amorphous SiO2 with 4.1 OH per nm², reaction O-H* + MoO2Cl2 → O-MoO2Cl* + HCl at a full inhibitor layer of benzotriazole (bound by benzotriazole + OH* → C6H4N3* + H2O; 2.1 per nm²), less one molecule per cell,, 1.45 nm² cell | rev-vdW-DF2//r²SCAN+rVV10 (remark: not checked against measurements; one patch of a glass that a learned potential made; the reference layer relaxed to a lower form; the slab has a lower form) | transition-state energy referenced to the reactants at infinite separation: 0.32 eV | barrier height measured from the adsorbed state: 0.92 eV | energy change of reaction from isolated reactants to adsorbed products: 0.01 eV | energy of the separated products relative to the separated reactants: 0.31 eV
amorphous Al2O3 with 7.2 OH/nm², reaction [C4H10O3P]* + Mo(PhEt)2 → [C4H10O3P]Mo(PhEt)* + PhEt (Mo(PhEt)2 = bis(ethylbenzene)molybdenum) at a full inhibitor layer of butylphosphonic acid (bound by BuPO3H2 + OH* → PC4H10O3* + H2O; 5.4 per nm²), less one molecule per cell,, 1.11 nm² cell | optB88-vdW//r²SCAN+rVV10 (remark: not checked against measurements; from a constrained structure, not a true saddle; one patch of a glass that a learned potential made; the products lie above the transition state; the reference layer relaxed to a lower form; the slab has a lower form) | transition-state energy referenced to the reactants at infinite separation: 1.37 eV
bare Ru(0001) slab, reaction Hf(NEtMe)4 → C12H31HfN4* + H* (by C-H scission; Hf(NEtMe)4 = tetrakis(ethylmethylamido)hafnium) at a full inhibitor layer of butanethiol (bound by BuSH → C4H9S* + ½ H2; 5.7 per nm²), less one molecule per cell,, 1.57 nm² cell | rev-vdW-DF2//r²SCAN+rVV10 (remark: not checked against measurements) | transition-state energy referenced to the reactants at infinite separation: 1.54 eV | barrier height measured from the adsorbed state: 2.17 eV | inhibitor-induced shift in transition-state energy (inhibited minus uninhibited surface, each at its best site): 4.24 eV | energy change of reaction from isolated reactants to adsorbed products: 1.07 eV
OH/NH-covered β-Si3N4(0001), with 6.0 OH nm⁻² and 6.0 NH nm⁻², reaction O-H* + butanal → O-(butanal·H)*, 1.50 nm² cell | ωB97M-V//r²SCAN+rVV10 with a CCSD(T) cluster correction (remark: r2SCAN+rVV10 missed its lab check on barriers; an unconfirmed saddle; the slab has a lower form) | transition-state energy referenced to the reactants at infinite separation: 0.12 eV
bare W(110) slab, reaction HfI4 → HfI3* + I* at a full inhibitor layer of butylphosphonic acid (bound by BuPO3H2 → PC4H10O3* + ½ H2; 5.4 per nm²), less one molecule per cell,, 1.48 nm² cell | r²SCAN+rVV10 (remark: not checked against measurements; the inhibitors move aside, over an unknown barrier; the reference layer relaxed to a lower form; the top may be a constrained point on the way into the layer) | transition-state energy referenced to the reactants at infinite separation: 0.83 eV | inhibitor-induced shift in transition-state energy (inhibited minus uninhibited surface, each at its best site): 6.03 eV
bare TiN(100) surface, reaction [C4H9S]* + Mo(NtBu)2(NMe2)2 → NMe2* + [C4H9S]Mo(NtBu)2(NMe2) (Mo(NtBu)2(NMe2)2 = bis(tert-butylimido)bis(dimethylamido)molybdenum) at a full inhibitor layer of butanethiol (bound by BuSH → C4H9S* + ½ H2; 5.6 per nm²), less one molecule per cell,, 1.78 nm² cell | r²SCAN+rVV10 (remark: not checked against measurements; from a constrained structure, not a true saddle; the reference layer relaxed to a lower form) | transition-state energy referenced to the reactants at infinite separation: 5.02 eV
amorphous HfO2 with 6.7 OH/nm², reaction [C5H13O2Si]* + Ru(tmm)(CO)3 → [C5H13O2Si]Ru(tmm)(CO)2* + CO (Ru(tmm)(CO)3 = tricarbonyl(trimethylenemethane)ruthenium) at a full inhibitor layer of trimethoxy(propyl)silane (bound by Si(nPr)(OMe)3 + H* → SiC5H13O2* + CH4O; 2.5 per nm²), less one molecule per cell,, 1.19 nm² cell | HSE06-D3(BJ)//r²SCAN+rVV10 (remark: not checked against measurements; an unconfirmed saddle; one patch of a glass that a learned potential made) | transition-state energy referenced to the reactants at infinite separation: 1.14 eV | barrier height measured from the adsorbed state: 1.90 eV